Simulation summary

Calculations on Ta4Nb5 in I4/mmm, no. 139 with r²SCAN yield a volume of 18 Å3/atom.